## a free-standing (-111) film of 6 cation layers cut from monoclinic (P21/c) ZrO2, bare, doped with 2 N for O and 1 O vacancy per 44 Å² cell, dopants in the second cation layer
one-shot HSE06 on r2SCAN+rVV10 orbitals and geometries results
remark: not checked against measurements; includes a move of the O vacancy to the surface; the k-mesh can miss a band edge
ionisation energy (face near the dopants): 6.93 eV
electron affinity (face near the dopants): 2.06 eV
electron affinity (far face): 2.52 eV
theoretical band gap (counting any surface states): 4.9 eV

## a free-standing (101) film of 8 cation layers cut from polar orthorhombic (Pca21) HfO2, polar axis c, with 3 × (O added as a peroxide) on each face per 36 Å² cell
one-shot HSE06 on r2SCAN+rVV10 orbitals and geometries results
remark: not checked against measurements; the k-mesh can miss a band edge
ionisation energy (polarization's positive face): 6.09 eV
electron affinity (polarization's negative face): 4.98 eV
theoretical band gap (counting any surface states): 3.3 eV

## free-standing HfO2 slab (parent phase: polar orthorhombic Pca21, orientation: (100), cation layers: 6), polar axis c, 1×2 cell, bare, doped with 1 Zr for Hf per 51 Å² cell, dopants in the outermost cation layer
one-shot HSE06 on r2SCAN+rVV10 orbitals and geometries results
remark: not checked against measurements; the k-mesh can miss a band edge
ionisation energy (face near the dopants): 8.39 eV
ionisation energy (far face): 8.44 eV
electron affinity (face near the dopants): 2.95 eV
electron affinity (far face): 3.01 eV
theoretical band gap (counting any surface states): 5.4 eV